Simulation summary

IrPd3Ge4 [Pm, no. 6]
functional: DFT-r2SCAN
density of states within about 0.2 eV of the Fermi energy: 0.246 states/eV per atom

Au7Cu [I4/mmm, no. 139]
functional: DFT-PBEsol
remark: doubtful
density of states within about 0.2 eV of the Fermi energy: 0.261 states/eV per atom